DFT results

When TiTaRh (Cmcm) is calculated with DFT-r2SCAN, the shear modulus is 75.5 GPa, the Young's modulus is 202 GPa, the Poisson ratio is 0.33, the density is 11.6 g/cm³, the hydrostatic bulk modulus is 203 GPa and the universal anisotropy index is 0.27.